Computed values

AlCuNiTi (F-43m, #216), +0.5% biaxial strain in the (001) plane / vdW-DF-C09 / D(E) averaged from about 0.2 eV below to about 0.2 eV above E_F 0.510 states/eV per atom / average Fermi velocity 3.133 10⁵ m/s / strain energy 0.360 meV atom⁻¹ / average of the two in-plane principal stresses (tension taken as positive) 0.870 GPa
AuInSn (P2/m) / r2SCAN+SOC / D(E) averaged from about 0.2 eV below to about 0.2 eV above E_F 0.354 states/eV per atom
Ni2B (I4/mcm, #140), +2% biaxial strain in the (001) plane / HSE03 / D(E) averaged from about 0.2 eV below to about 0.2 eV above E_F 0.450 states/eV per atom / strain energy 9.764 meV atom⁻¹ / average of the two in-plane principal stresses (tension taken as positive) 8.616 GPa
Fe9Ge (C2/m, #12), at 20 GPa / DFT-HSE06 / D(E) averaged from about 0.2 eV below to about 0.2 eV above E_F 0.358 states/eV per atom / spin polarization near the Fermi level -40.77 % / highest spin moment of any atom 2.891 Bohr magnetons
LaAlSi (P-6m2), on the lattice of LaAlGe / MS1 / D(E) averaged from about 0.2 eV below to about 0.2 eV above E_F 0.202 states/eV per atom
delta′-NbN, +0.75% uniaxial strain along [1-100] / DFT-r2SCAN / D(E) averaged from about 0.2 eV below to about 0.2 eV above E_F 0.185 states/eV per atom / average Fermi velocity 4.511 10⁵ m/s / strain energy 0.966 meV atom⁻¹ / applied uniaxial stress (σ > 0 for tension) 3.855 GPa
Bi2GaBaLi (I-4m2, #119), on the lattice of LiBaAlBi2 / DFT (LDA) / D(E) averaged from about 0.2 eV below to about 0.2 eV above E_F 0.110 states/eV per atom
Ag (R-3m) / WC / D(E) averaged from about 0.2 eV below to about 0.2 eV above E_F 0.280 states/eV per atom
CoZrGe2Si2 (R3m, #160), on the lattice of TiCoGe2Si2 / DFT-r2SCAN / D(E) averaged from about 0.2 eV below to about 0.2 eV above E_F 0.245 states/eV per atom / direction-averaged ω_p 4.097 eV / basal-plane Drude plasma energy ħω_p 3.894 eV / Drude plasma energy ħω_p along the c axis 4.476 eV / ρ_0λ averaged over transport directions 18.96 10⁻¹⁶ Ω m² / (ρλ)_ab 20.76 10⁻¹⁶ Ω m²
GaCu2 (P-3m1, #164) / PBEsol+D3 / D(E) averaged from about 0.2 eV below to about 0.2 eV above E_F 0.212 states/eV per atom
AlFe2Ge (P4/mmm, #123) / DFT-PBEsol / D(E) averaged from about 0.2 eV below to about 0.2 eV above E_F 0.862 states/eV per atom / average Fermi velocity 2.955 10⁵ m/s / spin polarization near the Fermi level -13.86 % / highest spin moment of any atom 0.096 Bohr magnetons / G_VRH 116.4 GPa / Young's modulus (Voigt–Reuss–Hill average) 295.3 GPa
Al2Cu (Cmmm, #65) / DFT-r2SCAN / D(E) averaged from about 0.2 eV below to about 0.2 eV above E_F 0.343 states/eV per atom / direction-averaged ω_p 9.797 eV / ρ_0λ averaged over transport directions 6.540 10⁻¹⁶ Ω m²
ordered In0.5Ga0.5Bi (I-42d, #122) / PBEsol+D3(BJ) / D(E) averaged from about 0.2 eV below to about 0.2 eV above E_F 0.093 states/eV per atom
AlTa2C MAX phase (P63/mmc, #194) / SCAN / D(E) averaged from about 0.2 eV below to about 0.2 eV above E_F 0.311 states/eV per atom
PtRh (Pm-3m, #221) / HSE12 / D(E) averaged from about 0.2 eV below to about 0.2 eV above E_F 0.707 states/eV per atom / average Fermi velocity 7.880 10⁵ m/s
tetragonal SnP / OFR2 / D(E) averaged from about 0.2 eV below to about 0.2 eV above E_F 0.249 states/eV per atom / average Fermi velocity 13.43 10⁵ m/s